[rev-vdW-DF2] adsorbed Cl atom on the Al-terminated Al3Ta(110) surface precovered with 8.6 C atoms/nm², surface cell area 1.4 nm² (remark: the surface itself rearranges; the layer rearranges into a lower form than its reference; the layer has a lower arrangement that the search missed; may include a further rebuilding of the surface): shortest Cl–Al bond length between adsorbate and surface = 2.32 Å
[rev-vdW-DF2] adsorbed Cl atom on the Al-terminated Al3Ti(110) surface precovered with 10.7 C atoms/nm², surface cell area 1.4 nm² (remark: the surface itself rearranges; the layer rearranges into a lower form than its reference; the layer has a lower arrangement that the search missed; may include a further rebuilding of the surface): shortest Cl–Al bond length between adsorbate and surface = 2.32 Å